Potassium interstitial at the extrinsic Frank partial in silicon in Fd-3m (Burgers vector 1/3⟨111⟩, line along ⟨110⟩, fault plane (111), core structure: 5/7 ring, with every atom fourfold, one defect per 15.4 Å of line) was studied in DFT (r2SCAN) (remark: this method missed its lab check), where its E$_{b}$ to the dislocation (E$_{b}$ > 0 attractive), E$_{F}$ at midgap, q$_{core}$ = 0, q$_{bulk}$ = +1 equals 3.06 eV, its binding energy to the dislocation in charge state +1 (positive = attractive) equals 2.87 eV and its binding energy to the dislocation in charge state 0 (positive = attractive) equals 3.41 eV.